| compound | case | method | remark | smallest Al-Si spacing around the Al solute [angstrom] | smallest Al-Ni spacing around the Al solute [angstrom] | smallest Al-O spacing around the Al solute [angstrom] | Bader partial charge of the Al impurity atom [e] | Voronoi cell volume of the Al solute [Å^3] |
|---|---|---|---|---|---|---|---|---|
| Al substituting for Ni at the coincidence interface of Si-terminated NiSi2(111) with O-terminated α-quartz SiO2(0001) | most stable site, solute coverage 1 atom per 0.88 nm², 7:4 coincidence cell, 19.1° rotation, SiO2 strained 2.4% and 2.4% | r2SCAN meta-GGA | an idealized interface, with no sites tried inside the SiO2; the partner has distorted | 2.40 | 2.45 | 2.95 | 1.96 | 15.9 |